Computed values

When DyRh₃B₂ (P6/mmm) is calculated with DFT (r2SCAN), the formation energy per atom is -0.8 eV/atom.

When Sr₃Pb₃Cu₃O₈Cl (Pm) is calculated with r²SCAN+rVV10, the formation energy per atom is -1.8 eV/atom.

When Fe5Ga (Cmmm) is calculated with DFT (r2SCAN), the formation energy per atom is -0.1 eV/atom.

We ran DFT (r2SCAN) on Fe₄IrGa (P4/mmm) and found that its formation energy per atom is -0.1 eV/atom.